Simulation summary

At the DFT-PBEsol level, InAl4N5 (I-4) shows a formation energy of -1.14 eV/atom.
At the PET-OMat-S (machine-learned potential) level, orthorhombic CrSi2 (No. 70) shows a formation energy of -0.32 eV/atom. As measured, CrSi2 (P6222) has a formation enthalpy of -19.14 kcal/mol (298 K).
According to rSCAN, tetragonal GeHg2P4Pb (No. 82) has a formation energy of 0.10 eV/atom.
At the DFT-PBEsol level, tetragonal In2Se8Zn5 (No. 119) shows a formation energy of -0.61 eV/atom.
At the DFT-r2SCAN level, orthorhombic As4Ni2Sr2TaTi (No. 21) shows a formation energy of -0.88 eV/atom.
According to PET-MAD-S 1.6 (machine-learned potential), CdHg3S2Te2 (Amm2) has a formation energy of -0.31 eV/atom.
At the SevenNet-l3i5 (machine-learned potential) level, tetragonal CoFe2 (No. 139) shows a formation energy of -0.16 eV/atom.
At the WC level, orthorhombic CaSe4Y2 (No. 74) (remark: doubtful: it includes the strain energy of another functional's geometry) shows a formation energy of -1.94 eV/atom.